formula  symmetry  system  functional  remark  result
amorphous 10:1:1 indium-gallium-zinc oxide  -  In atom (bonded to 5 O; 3.84 Å from the defect) at an O vacancy (charge 0; the missing O was bonded to 2 In, 1 Ga and 1 Zn; nearest metals In at 1.4 Å, Ga at 1.7 Å, In at 2.5 Å, Zn at 2.6 Å and In at 3.5 Å)  LAK on r2SCAN geometries  such values missed their lab check, which had only other elements; a learned potential made the glass  ¹¹⁵In NQCC (C_Q) 157 MHz
sapphire (aluminum oxide)  -  (Mg$_{Al}$–Cu$_{i}$) defect complex, charge -1, spin 1/2, about C3 symmetry, nucleus: O with 4 Al at 1.81 to 2.00 Å, 4.38 Å from the atom with the most spin, mean of 3 alike  r2SCAN on HSE06 geometries  this charge is never the stable one; in a test radical the isotropic part was over 25% off the all-electron value  isotropic ¹⁷O HFCC -13.7 MHz; ¹⁷O dipolar hyperfine coupling T (A∥ = a$_{iso}$ + 2T) -0.65 MHz
the reaction RhF6* → RhF5* + F* on Si-terminated MnP-type RhSi(011) (axes b < a < c) precovered with 20.2 Rh per nm²  -  1.58 nm² cell  harmonic transition-state theory on RPBE//rev-vdW-DF2  an adsorbed state may be short-lived; may be too fast, as any rise to the separated fragments isn't counted  log10(k$_1$/s⁻¹), forward step, T = 200 °C 8.9; log10(k$_1$/s⁻¹), forward step, T = 300 °C 9.6; log10(k$_1$/s⁻¹), forward step, T = 400 °C 10.0
bare GaN(10$\bar{1}$0) surface  -  Cl atom (bonded to Ga of the surface) of reacted Si2Cl6 (split into Cl4Si2 (on Ga and N) and 2 × Cl (on Ga)), adsorbate coverage of 1.01 per nm²  PBEsol ΔSCF on r2SCAN+rVV10 geometries  its lab check passed, but had no case like this; other products may be lower  Cl 2p3/2 core ionization energy (relative to the vacuum level of the surface with no adsorbate, calibrated using one experimental peak) 202.89 eV
a single In adatom at a B step (with a triangular microfacet) of Cu(111)  -  -  transition-state theory on r2SCAN+rVV10  this method missed its lab check on barriers  k$_{hop}$,down per path (T = 25 °C) 5.6e+06 s⁻¹; k$_{hop}$,down per path (T = 100 °C) 6.2e+07 s⁻¹; k$_{hop}$,down per path (T = 250 °C) 9.6e+08 s⁻¹; k$_{hop}$,down per path (T = 400 °C) 4.4e+09 s⁻¹
TiN(111)/a-HfO$_2$/TiN(111) stack with 5.2 extra O atoms per nm²  -  O atom (bonded to 2 Hf at 2.19 to 2.29 Å and 3 Ti at 2.21 to 2.38 Å; 1.4 Å outside the electrode's outer plane) in a stack  DFT-r2SCAN  one small model of the interface; the stack has a lower, rebuilt form  ground-state Bader charge of O -1.42 e
Er-substituted polar orthorhombic Hf$_{0.5}$Zr$_{0.5}$O$_2$ with Er on 6.25% of cation sites and 1.56% of the O sites vacant to compensate it  -  0% biaxial strain relative to the polar phase's (111) plane, lowest-energy orientation for this phase, one Hf$_{15}$Zr$_{15}$Er$_2$O$_{63}$ SQS cell  DFT-r2SCAN  not checked against measurements; 4f levels left out  calculated band gap (counting any defect levels) 3.86 eV
rutile germania  P4$_2$/mnm  (Ga$_{Ge}$–Si$_{Ge}$) defect complex, lowest-energy configuration for each charge state  DD-r2SCAN  not checked against measurements  (0/−1) thermodynamic transition level above the valence band edge 0.96 eV; pressure coefficient of the (0/-1) transition level relative to the valence band maximum -6 meV/GPa; shift per unit pressure of the (0/-1) trap depth measured from the conduction band edge, E$_C$ − E$_T$ 58 meV/GPa
m-hafnia  -  (S$_{O}$–S$_{O}$) defect complex, charge state +2, at the O site coordinated by 3 Hf at 2.04–2.14 Å  DFT-r2SCAN  -  mean Bader charge on 2 O atoms at 3.7 Å from the defect centre -1.31 e; Bader partial charge q on one oxygen atom lying 3.9 Å from the defect center -1.30 e; Bader partial charge q on one oxygen atom lying 4.1 Å from the defect center -1.28 e; Bader partial charge q on one oxygen atom lying 5.2 Å from the defect center -1.32 e
cubic boron nitride  -  vanadium replacing boron  DD-RSH-CAM  this method missed its lab check on levels  ZPL position for electron capture by a center of charge +1 4.48 eV; relaxation energy for electron capture in charge state +1 0.57 eV; average vibrational quantum for electron capture by a centre of charge +1 132 meV; S (Huang–Rhys, lower bound) for e⁻ capture at q = +1 4.3; classical electron capture barrier ΔE$_b$ (initial charge +1) 6.66 eV; photoluminescence peak energy for radiative recombination of a conduction-band electron with the defect in charge state +1 3.91 eV
dissociation of adsorbed H$_2$O into adsorbed OH and H on the Ir(111) surface precovered with 1.9 MeCp ligands per nm²  -  supercell area of 1.61 nm²  harmonic transition-state theory on optB88-vdW//rev-vdW-DF2  the same calculation in rev-vdW-DF2 missed its lab check on clean surfaces' barriers  log10(k$_1$/s⁻¹), forward step, T = 200 °C 4.7; log10(k$_1$/s⁻¹), forward step, T = 300 °C 5.7; log10(k$_1$/s⁻¹), forward step, T = 400 °C 6.5; base-10 logarithm of the per-site reverse rate constant in s⁻¹ at 300 °C and unit coverages 7.6
clean Al(111)  -  ordered monolayer of the phosphonic acid C11H26NO3P (R-PO(OH)2 → RPO3H* + ½ H2, R = 11-aminoundecyl), areal density 3.63 nm⁻², 1-molecule supercell  rev-vdW-DF2  this kind of calculation missed its lab check; such tilts were far too large  chain tilt angle from the surface normal 51 degrees
freestanding (010)-oriented ZrO$_2$ thin film 6 cation layers thick, cut from the ferroelectric orthorhombic Pca2_1 phase  -  c-axis polarization, clean 2×1 cell, 1 substitutional La on Zr and 1 interstitial H per 54 Å² cell, dopants in the second layer of cations  r2SCAN+rVV10  this method missed its lab check; the doped film is only metastable with the dopants in the middle  segregation energy, E(La at site) − E(La at slab centre) -0.500 eV per La
bare ZrN(100) surface  -  ordered monolayer of the phosphonic acid C18H39O3P (R-PO(OH)2 → RPO3H* + ½ H2, R = octadecyl), areal density 3.82 nm⁻², 2-molecule supercell  BEEF-vdW on rev-vdW-DF2 geometries  not checked against measurements  reaction energy per molecule relative to the uncoated surface and gas-phase molecules (negative = favorable) -4.70 eV; work function of the unfunctionalized surface 2.71 eV
amorphous gallium zinc oxide with an atomic Ga:Zn ratio of 5:1  -  Ga atom (neighbours O at 1.81, 1.82, 1.82 and 1.93 Å; nearest metal Ga at 2.87 Å; 3.09 Å from the defect) at an O vacancy with one H 2.2 Å away (charge 0; as H on metal; the missing O was bonded to 2 Ga and 1 Zn; the metals nearest to the vacant site are Ga at 1.8 Å, Ga at 2.0 Å, Zn at 2.4 Å, Ga at 3.1 Å and Ga at 3.1 Å)  DFT-r2SCAN  not checked against measurements; a learned potential made the glass; this method's Ga and In couplings were 30 to 70% too small in two measured radicals; the isotropic part lacks core polarization; this form is never the stable one in HSE06  ⁶⁹Ga isotropic HFC constant -33.8 MHz; smallest-magnitude principal value of the ⁶⁹Ga hyperfine tensor -33.0 MHz; principal ⁶⁹Ga hyperfine coupling constant of intermediate magnitude -33.6 MHz; largest-magnitude principal value of the ⁶⁹Ga hyperfine tensor -35.0 MHz
Ga-substituted polar orthorhombic ZrO$_2$ with Ga on 6.25% of cation sites and 1.56% of the O sites vacant to compensate it  -  (001) film, 0% biaxial strain, Zr$_{30}$Ga$_2$O$_{63}$ SQS cell, homogeneous polarization switching with polar and spacer layers interchanged  DFT-PBEsol  not checked against measurements  polarization switching barrier 26.4 meV per formula unit; reaction energy of polarization switching, E$_{final}$ − E$_{initial}$, without dopant rearrangement 20.8 meV per formula unit; switched charge density along c divided by two (P$_s$) 43.0 μC/cm2